DFT results

Within DFT-LDA, Pt₃Hg₃ZnSn (Pmm2, no. 25) is found to have an atomic volume of 17.6 Å³ per atom.

La₂ZnVO₆ (P4/mmm, no. 123) was studied in DFT (PBEsol), where its atomic volume equals 11.7 Å³ per atom.